First-principles data

When a W atom (in F4W; bonded to 4 F, and to W of the surface) of the adsorbed product of the step WF5* → WF4* + F* (earlier: WF6 dissociates at its bond to F) on bare (110)-oriented tungsten surface (coverage 0.88 per nm²) is calculated with RPBE ΔSCF on r2SCAN+rVV10 geometries (remark: its lab check passed, but had no case like this; the product may have lower forms; less sure for a transition metal in a compound), the binding energy of the W 4f7/2 photoemission line (zero at the Fermi level, calibrated using one measured line) is 32.82 eV and the W 4f7/2 core-level shift with respect to the substrate line is 1.43 eV.
We ran r2SCAN ΔSCF on r2SCAN+rVV10 geometries on a W atom (in C5O5W; bonded to 5 C, and to 4 Cu of the surface) of reacted W(CO)6 (split into C5O5W (on Cu) and CO (on Cu)) on bare Cu(100) (coverage 0.99 per nm²) (remark: its lab check passed, but had no case like this; its calibration, in a metal, may not carry over; other products may be lower; less sure for a transition metal in a compound) and found that its binding energy of the W 4f7/2 photoemission line (zero at the Fermi level, calibrated using one measured line) is 31.34 eV.